Calculated properties

- Al-terminated γ-TiAl(110) slab with S in a subsurface interstitial position, indices of the four-atom cell, 1.5 S atoms/nm², most stable site 2.15 to 5 Å deep: BEEF-vdW on rescaled rev-vdW-DF2 geometries (remark: the same calculation in rev-vdW-DF2 missed its lab check on pure metals; metastable, as a structure with a displaced host atom lies lower) absorption energy (S taken from gaseous H2S minus H2, negative if exothermic) 0.94 eV, energy relative to S on the surface 3.05 eV
- a free-standing (010) film of 7 cation layers cut from polar orthorhombic (Pca21) Hf0.5Zr0.5O2, polar axis c, Hf and Zr in alternate planes, bare: r2SCAN+rVV10 (remark: not checked against measurements) surface stress along the cell's 5.06 Å edge (positive if tensile) 0.47 N/m, surface stress perpendicular to the cell's 5.06 Å edge (positive if tensile) 3.80 N/m, magnitude of the shear surface stress along the cell's 5.06 Å edge 3.05 N/m
- the reaction CH3OH* → CH3O* + H* on Ir(111) precovered with 7.8 Cl per nm², 1.03 nm² cell: harmonic transition-state theory on RPBE//rev-vdW-DF2 (remark: the layer rearranges into a higher form than its reference, and a lower one may exist; the search may have missed a lower arrangement of the layer; the reactant is unbound in this method, so this means little) log10 of the forward rate constant in s⁻¹ (200 °C) -1.6, log10 of the forward rate constant in s⁻¹ (300 °C) 0.9, log10 of the forward rate constant in s⁻¹ (400 °C) 2.7
- the reaction C2H5* + O* → C2H4* + OH* on Rh(100): rev-vdW-DF2 (remark: this method missed its lab check; a lower path, on which other bonds change too, may exist) activation barrier from the separately adsorbed reactants 0.70 eV
- low-density amorphous InGaZnO$_4$ (5.53 g/cm³), metal atom (of those within 4 Å) whose 1s level changes most at an O vacancy (charge +2): HSE06 ΔSCF on r2SCAN geometries (remark: not checked against measurements; a learned potential made the glass; without the cell's charged background, about 0.2 eV higher per unit of positive charge; some sites include a lasting rearrangement of the glass) core-level Zn 2p binding-energy shift (relative to its element's mean in the defect-free film, mean over 9 sites where that is Zn) 0.77 eV, core-level Zn 2p binding-energy shift (relative to its element's mean in the defect-free film, lowest of 9 sites where that is Zn) -0.22 eV, core-level Zn 2p binding-energy shift (relative to its element's mean in the defect-free film, highest of 9 sites where that is Zn) 1.19 eV, core-level Zn 2p binding-energy shift (relative to its element's mean in the defect-free film, mean over the 6 sites where it's bonded to 3 O) 0.97 eV
- CO2 adsorbed on Si-terminated HfSi(210) (axes b < c < a): optB88-vdW//rev-vdW-DF2 (remark: the same calculation in rev-vdW-DF2 missed its lab check on binding energies) harmonic free energy of adsorption at 10 Pa (200 °C) -0.23 eV, harmonic free energy of adsorption at 10 Pa (300 °C) 0.02 eV, harmonic free energy of adsorption at 10 Pa (400 °C) 0.26 eV
- transition state of the gas-phase protolysis Rh(CH2CHCHCH2)Cp + CH3C(O)OH → Rh(CH2CHCHCH2)(CH3C(O)O) + CpH, singlet reaction channel: ωB97X-D3(BJ) H-C distance (forming bond) 1.39 Å, H-C Mayer bond order (forming bond) 0.47
- 2H-phase WS$_2$ (P63/mmc) with 4.17% Ru-for-W substitution (dopant concentration 7.7×10²⁰ cm⁻³), bulk van der Waals crystal, ordered neutral dopants, lattice fixed at undoped-host r2SCAN+rVV10 values, mm2 (C2v) site, without spin-orbit coupling: LAK on r2SCAN+rVV10 geometries (remark: not checked against measurements; another form is close in energy, and other methods may prefer it) calculated gap between the doped cell's filled and empty bands (at the sampled k-points) 0.506 eV
- diamond cubic silicon (space group Fd-3m), gold-nitrogen pair (AuSi–NSi), spin magnetic moments of 2 and 1 μB in charge states 0 and -1, respectively: DD-r2SCAN (remark: the spin is unsure; such values missed their lab check) vertical emission energy if radiative (electron capture at charge 0) 0.27 eV, vertical photoionization energy (electron release from charge -1) 0.58 eV, vertical emission energy if radiative (hole capture at charge -1) 0.57 eV, vertical photoionization energy (hole release from charge 0) 0.88 eV
- gaseous Co2(C11H28Si4)(CO)6 (C11H28Si4 has SMILES C#C[Si]([Si](C)(C)C)([Si](C)(C)C)[Si](C)(C)C), from the crystal with space group Pbca, 8 formula units per primitive cell: r2SCAN on an unrelaxed geometry taken from a crystal energy of the S = 1 state relative to the S = 0 state 143 kJ/mol, energy of the S = 2 state relative to the S = 0 state 437 kJ/mol, energy of the S = 3 state relative to the S = 0 state 757 kJ/mol, energy of the S = 4 state relative to the S = 0 state 1113 kJ/mol, energy of the S = 5 state relative to the S = 0 state 1469 kJ/mol
- decomposition of SiHCl$_3$* to SiCl$_3$* + H* over silicon-terminated Mo$_3$Si(110) with preadsorbed iodine (5.9 atoms/nm²), in-plane cell area 1.35 nm²: RPBE//rev-vdW-DF2 (remark: the barrier may be too high, as the path starts above the reactants' lowest state; the layer rearranges into a higher form than its reference, and a lower one may exist; the reactant is unbound in this method, so this means little) activation barrier from the adsorbed reactant 2.72 eV
- copper dialuminide (space group I4/mcm), isolated 1.12 nm thick (101) slab, 18 atomic planes, both sides ending in Al 0.34 Å above the adjacent Cu plane as cut, ordered F overlayer adsorbed on the upper side at 4.3 atoms nm⁻², current in the [1-1-1] direction at 300 K: r2SCAN (remark: not checked against measurements; for the clean film: partly reconstructed from the ideal cut) ratio to the clean film's ballistic conductance (along the same crystal direction) 0.837
- gas-phase reaction Hf(OH)$_2$Cl$_2$ + H$_2$O → Hf(OH)$_3$Cl + HCl: CCSD(T)//ωB97X-D3(BJ) (remark: the same calculation in ωB97M-V missed its lab check on activation energies; the saddle lies below the separated products; its basis overbinds saddles with such heavy atoms, so the barrier is probably too low) activation enthalpy at 298 K (from separated reactants, singlet path) 18.7 kJ/mol
- an O vacancy near the interface of orthorhombic Hf0.5Zr0.5O2(100) on amorphous SiO2, 0.3 Å into the orthorhombic Hf0.5Zr0.5O2 from interface 2: HISS (remark: one site in one model; a metastable level in HSE06; the defect moves or rebonds away from this site; the same calculation in HSE06 missed its lab check) transition level above valence band of orthorhombic Hf0.5Zr0.5O2 (+2/+1) 5.09 eV, transition level above valence band of orthorhombic Hf0.5Zr0.5O2 (+1/0) 3.95 eV
- an O vacancy near the interface of amorphous Al2O3 on ZnO(11-20), 4.2 Å into the amorphous Al2O3 from interface 1, at a site bonded to 3 Al: HSE06 (remark: one site in one model; shallow levels aren't counted; a lower structure may be missing) stable charge across the gap of ZnO 2 e
- hydroxylated α-cristobalite SiO$_2$(101) (single silanols, 4.9 OH/nm²), band of the O-H stretch of weakly hydrogen-bonded OH bonded to Al and Si (one mode per cell) at the reacting site before the step Al-O-H* + HfCl4 → Al-O-HfCl3* + HCl (earlier: AlMe3 monomer binds at O-H and loses Me as CH4, then H2O replaces the grafted group's Me with OH, releasing CH4 (twice)), in-plane cell area of 1.6 nm²: r2SCAN+rVV10 mean length of the stretching bonds 0.976 Å, Cartesian force constant between the bond's two atoms (along the bond) 43.8 eV/Å², hydrogen-bond length from H to O 2.33 Å
- reaction Ru(CH3)Cp(CO)2* → Ru(CH2)Cp(CO)2* + H* on Ru(0001) precovered with 10.1 O per nm², in-plane cell area 1.59 nm²: RPBE//rev-vdW-DF2 (remark: the clean surface was searched harder than the layer; it binds differently on the clean surface) energy of the transition state less that on the clean surface, both relative to the gas 1.92 eV
- aqueous conversion of [Zr(C7H5O2)(OH)3(H2O)2] (octahedral, singlet, ligand bound by 1 carboxyl O) to [Zr(C7H5O2)(OH)3(H2O)3] (pentagonal bipyramidal, singlet, ligand bound by 1 carboxyl O), balanced by liquid water; ligand, in any protonation state: benzoate: ωB97M-V/SMD//B3LYP-D4 with 12 explicit outer waters and a learned potential's vibrations (remark: not checked against measurements; unsure by about 10 kJ/mol) standard Gibbs energy change at 25 °C 9.0 kJ/mol
- t-ZrO$_2$:Ho (P42/nmc) with 18.8% Ho on the cation sublattice and 4.69% charge-compensating V_O on the O sublattice, zero stress, one Zr$_{26}$Ho$_6$O$_{61}$ special quasirandom structure (SQS): HSE06 (remark: not checked against measurements; the tetragonal cell is distorted, and is tetragonal only on average; nearer to cubic than to tetragonal) shortest edge of the pseudocubic cell 5.143 Å, middle edge of the pseudocubic cell 5.146 Å, longest edge of the pseudocubic cell 5.150 Å
- Sr-substituted Pbca Hf$_{0.5}$Zr$_{0.5}$O$_2$ (antipolar orthorhombic), Sr/(all cations) = 3.12%, compensating O vacancy site fraction = 1.56%, coherent with the (111) plane of the polar phase at +3% biaxial strain, in its own most stable orientation, one SQS supercell (Zr$_{16}$Hf$_{15}$SrO$_{63}$): r2SCAN+rVV10 effective coordination number of O 3.3, mean bond length of O 2.154 Å
- Br in place of one Al atom 2.9 Å below the Al-terminated NiAl(100) surface: RPBE on rescaled rev-vdW-DF2 geometries (remark: the same calculation in rev-vdW-DF2 missed its lab check on pure metals; run without spin, though it may be magnetic) segregation energy (from the like site 5.7 Å deep, negative if this site is favored) -0.37 eV
- Ga$_3$AlP$_4$ (space group P-43m), substitutional titanium on the aluminum site (TiAl), chemically ordered alloy: DD-RSH-CAM (remark: this method missed its lab check on levels) zero phonon line (hole capture at charge -1) 1.70 eV, relaxation energy (hole capture at charge -1) 0.13 eV, mean phonon energy (hole capture at charge -1) 36 meV, lower bound on the Huang Rhys factor (hole capture at charge -1) 3.5, classical barrier to nonradiative capture (hole capture at charge -1) 4.82 eV, emission peak if radiative (hole capture at charge -1) 1.57 eV
- gaseous VO(OEt)3⁻, doublet, anion of: triethoxooxovanadium: ωB97X-D3(BJ) Hirshfeld charge on the V atom 0.48 e, Hirshfeld charge on the lone O on the central V -0.46 e, least positive Hirshfeld charge on one ethoxo ligand -0.36 e, most positive Hirshfeld charge on one ethoxo ligand -0.32 e, Hirshfeld spin population on the V atom 0.95, Hirshfeld spin population on the lone O on the central V -0.05
- (-111) surface of monoclinic HfO$_2$, hydroxylated with 2.3 terminal and 2.3 bridging OH groups per nm², after exchange of OH for F at 4.6 per nm², recoil ejection of HfF from the surface, outward-normal kick to the whole HfF group incl. shared ligands, 5 Hf-O, 1 Hf-F and 1 F-Hf bonds to the surface, Hf 1.19 Å below the highest atom, 1.31 nm² cell, 0 K, one trajectory, 19.54 eV recoil, departing fragment = kicked atoms plus ligands that stayed on them, minus any that broke away: r2SCAN molecular dynamics (remark: may be off, as the trajectory didn't conserve energy well) force pulling the departing fragment back (at 147.75 fs) 3.00 eV/Å, force pulling the departing fragment back (at 201.37 fs) 1.66 eV/Å, force pulling the departing fragment back (at 270 fs) 1.08 eV/Å
- gas-phase abstraction SiH(N(CH3)2)3 + Br → SiH(N(CH2)(CH3))(N(CH3)2)2 + HBr: ωB97M-V//ωB97X-D3(BJ) reaction enthalpy at 298 K 20.3 kJ/mol, Gibbs energy of reaction at 100 °C and 1 bar 6.6 kJ/mol, Gibbs energy of reaction at 200 °C and 1 bar 2.5 kJ/mol, Gibbs energy of reaction at 300 °C and 1 bar -1.7 kJ/mol, Gibbs energy of reaction at 400 °C and 1 bar -6.0 kJ/mol
- the aqueous cleavage of the Sc-O bond of Sc(OH)2(H2O)-OSi(OH)3 (a cluster model of a silicate of Sc) by HF2⁻, 3 further explicit waters, etchant at 1 mol/L, a path on which the metal first binds the new group: B3LYP-D4/C-PCM (remark: this method missed its lab check; the metal has fewer neighbors than in many solids, so may react far more easily than its film; the metal may hold too few waters; ωB97M-V's barriers on metals are below measured ones; forms with a further bridge, which can be much lower, were left out) Gibbs energy rise at 25 °C (between the two points that set ωB97M-V's barrier) 42.5 kJ/mol
- hafnium silicate (space group I4$_1$/amd), aluminum-titanium pair (AlSi–TiHf), charge 0, spin 1/2, about Cs symmetry, nucleus: Ti with 8 O at 1.93 to 2.31 Å, part of the defect, 2.12 Å from the atom with the most spin: PBEsol on HSE06 geometries net spin on the atom (in its Voronoi cell) -0.022 electrons
- a shorted capacitor of polar (Pca21) Hf0.5Zr0.5O2 (001) between RuAl(110) electrodes, 8 cation planes thick, ordered alloy, CsCl-type RuAl strained to fit the film, abrupt single-domain model, polarization counted from cubic fluorite, with 1/2 O added for each outermost cation at its top interface, polarized toward the top interface: RPBE on r2SCAN+rVV10 geometries (remark: the same calculation in HSE06 missed its lab check) electron barrier (interface that the polarization points away from) 1.42 eV, electron barrier (interface that the polarization points toward) 1.49 eV, hole barrier (interface that the polarization points away from) 2.73 eV, hole barrier (interface that the polarization points toward) 2.66 eV
- layered hexagonal phase of AlN containing calcium at 16.7% and titanium at 16.7% of the cation sites, constrained to stay flat, epitaxially strained to the (0001) plane of the wurtzite phase at -1% biaxial strain, single Al$_{32}$Ca$_8$Ti$_8$N$_{48}$ SQS: PBEsol (remark: not checked against measurements) energy relative to the wurtzite film 356.5 meV per formula unit
- reaction CuO(iPr-amd)* → CuO* + iPr-amd* on Cu(111), iPr-amd: N,N'-diisopropylacetamidinate: RPBE//rev-vdW-DF2 (remark: the saddle has no imaginary mode on a rigid slab) activation barrier from the adsorbed reactant 1.12 eV
- the gas-phase protolysis TaI5 + CH3SH → Ta(CH3S)I4 + HI: PBE0-D3(BJ)//ωB97X-D3(BJ) (remark: the same calculation in ωB97M-V missed its lab check on transition metals' reaction enthalpies) reaction enthalpy at 298 K 7.2 kJ/mol
- dissociation of adsorbed SiH$_3$CH$_3$ into adsorbed CH$_3$ and SiH$_3$ on Si-terminated NbSi$_2$(10-12) with 5.2 preadsorbed I atoms per nm², in-plane cell area 1.53 nm²: optB88-vdW//rev-vdW-DF2 (remark: not checked against measurements; the surface itself rearranges; an adsorbed state may be short-lived; the layer rearranges into a higher form than its reference, and a lower one may exist) reaction energy (each species adsorbed separately) -0.58 eV